| formula | space group | case | theory | remark | computed widest DOS gap near the Fermi level E$_F$ [eV] |
|---|---|---|---|---|---|
| magnesium gallium tin nitride MgGa$_2$SnN$_4$ | I$\bar{4}$2m | substitutional indium impurity at the tin site (In$_{\mathrm{Sn}}$), 1 in 4 | r2SCAN | doubtful | 1.473 |